DFT results

PBEsol gives wurtzite GaN with Zn on 12.5% of the cation sites and compensating vacancies on 4.17% of the N sites (stress-free, one quasi-random Ga42Zn6N46 cell, uniform polarization reversal through the layered hexagonal structure) a c-axis spontaneous polarization, half the polarization change on switching of 124.9 μC/cm2.

r²SCAN on r²SCAN+rVV10 geometries predicts that an N atom (bonded to 2 C, and to Hf of the surface) of intact adsorbed pyridine on amorphous HfO2 surface with F at an areal density of 6.7 atoms/nm² (coverage 0.84 × 10¹⁴ cm⁻²) (remark: one small patch, and a learned potential made the glass; the surface is metastable, as it has a lower form) has a ground-state Bader charge of N of -1.36 e, an atoms-in-molecules (AIM) charge on N with the core vacancy present and its charge counted of -1.21 e and an extra electrons in the adsorbate's Bader volumes with the core hole relative to the ground state (overestimate of charge transfer) of 0.15.

ωB97M-V/SMD//B3LYP-D4 predicts that the wet-etch step in which aqueous OH⁻ breaks the Ge-H bond of SiGe (modeled as the cluster GeH(SiH3)(OH)-H) (extra explicit waters: 3, etchant: 1 M, mechanism: associative) (remark: this method missed its lab check; no saddle was found, so a constrained structure stands in for it) has an electronic energy of the second saddle point (Ge-H breaking) relative to the separated-reactant asymptote of 38.8 kJ mol⁻¹.

HSE06-D3(BJ) on r²SCAN+rVV10 geometries predicts that a free-standing graphene sheet with one Cl atom on it and a V6 pore (one missing hexagon) whose 6 edge atoms are replaced by N (at the saddle point for passage through the sheet) has a total spin magnetic moment of 1 μB.